Computed values

HoIrPb in P-62m by r2SCAN (remark: with spin-orbit coupling) → formation energy ΔEcp relative to the most competing phases 33 meV/atom
CsCd2F5·2H2O in Immm by r2SCAN+rVV10 → formation energy ΔEcp relative to the most competing phases 21 meV/atom
Mg4NiO5 in Fdd2 by r2SCAN+U → formation energy ΔEcp relative to the most competing phases 81 meV/atom
Sr16Bi7PdPtSc7O48 in P1 by r2SCAN → formation energy ΔEcp relative to the most competing phases 5 meV/atom
Mg8CdMo15O32 in Cm by r2SCAN+U → formation energy ΔEcp relative to the most competing phases 20 meV/atom
KPt5 in P6/mmm by r2SCAN (remark: with spin-orbit coupling) → formation energy ΔEcp relative to the most competing phases 41 meV/atom
Pt3Te2 in R32 by r2SCAN+rVV10 (remark: with spin-orbit coupling) → formation energy ΔEcp relative to the most competing phases 83 meV/atom
K2Pt8Zn in R-3m by r2SCAN (remark: with spin-orbit coupling) → formation energy ΔEcp relative to the most competing phases 79 meV/atom
Ba3IrO6 in P21/c by r2SCAN → formation energy ΔEcp relative to the most competing phases -8 meV/atom
Tl2CuVSe4 in P2/c by r2SCAN+rVV10 → formation energy ΔEcp relative to the most competing phases 9 meV/atom
HfZr7Si10Se2 in Amm2 by r2SCAN → formation energy ΔEcp relative to the most competing phases 8 meV/atom, cohesion energy 5.83 eV atom⁻¹, DOS at EF 0.27 per eV per atom
Li3InV2O8 in R3 by r2SCAN → formation energy ΔEcp relative to the most competing phases 42 meV/atom
Zr2Nb2C3As in P6_3/mmc by r2SCAN → formation energy ΔEcp relative to the most competing phases 74 meV/atom, cohesion energy 7.09 eV atom⁻¹, DOS at EF 0.47 per eV per atom
AgGa15O16F16 in P2 by r2SCAN+rVV10 → formation energy ΔEcp relative to the most competing phases 37 meV/atom
NaTi3Ru2IrAlBi in I-4m2 by PBEsol → formation energy ΔEcp relative to the most competing phases 81 meV/atom, DOS at EF 0.48 per eV per atom
Cd2Zn3I8 in P2_1/m by r2SCAN+rVV10 → formation energy ΔEcp relative to the most competing phases 37 meV/atom